Simulation summary

| Compound | Functional | Remark | Energy barrier for migration of the pair formed by Al on a Ru site and a Ru vacancy [eV] |
|---|---|---|---|
| Al diffusion in bulk hcp Ru | RPBE | the same calculation in r2SCAN missed its lab check | 1.97 |